Task: estimate the LDA result for the (010) ordered Sc0.5In0.5N surface (C2/m) (4.9 Å slab).
Answer: E_vac − EF 4.4 eV

Task: estimate the GGA-PBE result for the (11-20) OPYZn surface (R-3m) (3.8 Å slab) (remark: doubtful: it includes the strain energy of another functional's geometry).
Answer: surface energy per unit area 1.0 J/m^2

Task: estimate the GGA-PBEsol result for In on the Si site (InSi) in N2SiZn (R3m) (on 1 of 7 sublattice sites).
Answer: unit-cell edge length a 3.091 angstrom, cell parameter along the c axis 15.63 angstrom, average nearest-neighbor distance at the doped site 2.045 angstrom and per-atom volume change ΔV/V0 3.008 %

Task: estimate the PBE+D3(BJ) result for a 2D form of Ga2In4SSe5 (Cm) (1L).
Answer: enthalpy of formation -0.5 eV per atom

Task: estimate the GGA-PBEsol result for AlAs (Pa-3).
Answer: unit-cell edge length a 6.950 angstrom

Task: estimate the GGA-PBE result for the (001) BaSi surface (Cmcm) (6.2 Å slab).
Answer: ⟨dNN⟩ 2.882 angstrom, distance between the top and bottom atomic planes of the slab 4.687 angstrom and smallest interatomic separation 2.377 angstrom

Q: What does PBE0@PBE give for a 2D form of SSeSn (C2/m) (1L)?
A: The ionization potential is 7.0 eV.

Task: estimate the PET-MAD-S 1.6 (machine-learned potential) result for L12 Au3Pd (Pm-3m).
Answer: GH 28.82 GPa, E_VRH 79.99 GPa and alloy formation energy referenced to the Fm-3m phases of gold and palladium -80.85 meV/atom

Q: What does vdW-DF-C09 give for neutral interstitial S (S_i) in Chevrel-phase LaMo6S8 (pure-element reservoirs, 30-atom supercell) (remark: doubtful: it includes the strain energy of another functional's geometry)?
A: The defect formation energy is 1.0 eV.

Q: What does r²SCAN give for Ni on the Pt site (NiPt) in Hg2Pt (P4/mmm) (on 1 of 8 sublattice sites) (remark: doubtful)?
A: The density of states N(E) averaged over approximately EF ± 0.4 eV is 0.301 states/eV per atom.

Q: What does GGA-PBEsol give for the (001) surface of AuNiSn (I4/mmm) (18.8 Å film)?
A: The surface energy per unit area is 0.8 J/m^2.

Q: What does r²SCAN give for a neutral vacant Ga site (VGa) in GaP (32-atom supercell) (remark: doubtful: the moment doesn't fit the electron count, so bands are partly filled on this k-mesh)?
A: The net μ_spin per cell is 1.889 μ_B and the largest local magnetic moment (spin contribution) is 0.201 μ_B.

Q: What does GGA-PBEsol give for ordered Zn3Mo0.5W0.5N4 (Pm)?
A: The enthalpy of formation is -0.3 eV per atom.

Task: estimate the GGA-PBE result for MnP-type AsV (Pnma).
Answer: average volume per atom 15 Å^3/atom

Q: What does Stillinger-Weber (force field) give for Hg4S2SeTe3Zn2 (Pm)?
A: The average volume per atom is 28 Å^3/atom.

Task: estimate the GGA-PBE result for NiPd (P-6m2).
Answer: average volume per atom 13 Å^3/atom

Task: estimate the GGA-PBEsol result for Zr substituting for Hf (site 2 of 3) in Hf3W3Al2C4 (P3m1) (1 in 12) (remark: doubtful: the cells may differ in a second way, such as a distortion that only some of them made, so their differences needn't come from the stated change).
Answer: unit-cell edge length a 3.127 angstrom, cell parameter along the c axis 19.07 angstrom, mean distance between the dopant and its 3 nearest neighbours 2.270 angstrom and per-atom volume change ΔV/V0 0.250 %

Task: estimate the GGA-PBE result for a (0001)-cut slab of CNZr3 (ca. 10 Å thick, outermost carbon exchanged for boron).
Answer: E_vac − EF 4.9 eV

Task: estimate the GGA-PBEsol result for NiCuAl5 (R3m).
Answer: density of states N(E) averaged over approximately EF ± 0.4 eV 0.390 states/eV per atom

Q: What does GGA-PBE give for Co3Cu3Pt2 (P-4m2)?
A: The density of states N(E) averaged over approximately EF ± 0.4 eV is 0.993 states/eV per atom, the spin polarization around the Fermi energy is -61.73 % and the largest local magnetic moment (spin contribution) is 1.790 μ_B.

Q: What does GGA-PBEsol give for LaNaNbO6Sc (C2/m)?
A: The unit-cell edge length a is 7.893 angstrom, the lattice constant b is 7.992 angstrom and the cell parameter along the c axis is 7.987 angstrom.

Q: What does GGA-PBE give for ordered Cs0.75Rb0.25Cl (Cmmm)?
A: The unit-cell edge length a is 8.301 angstrom, the lattice constant b is 16.59 angstrom and the cell parameter along the c axis is 4.147 angstrom.

Task: estimate the r²SCAN result for the (110) chalcopyrite MgN2Si surface (9.8 Å slab).
Answer: ionization potential 5.5 eV

Q: What does PET-OMAD-S (machine-learned potential) give for a neutral vacant In site (VIn) in Ag9In2Sn (P2/m) (pure-element reservoirs, 24-atom supercell)?
A: The defect formation energy is 1.2 eV.